First-principles data

At the PBEsol level, the point defect C_{N}[0] (site 3 of 3) in Ta3CN2 (space group Pmm2, orthorhombic) (relative to the pure elements, supercell of 24 atoms) shows an E_f of 2.52 eV.